- silver solute at the Σ11[11̄0](332) symmetrical tilt grain boundary in face-centered cubic copper, one solute atom per 1.20 nm²: DFT-PBEsol (remark: the same calculation in r2SCAN missed its lab check) solute binding energy at the most stable site relative to a substitutional site in bulk Cu, negative if bound -0.45 eV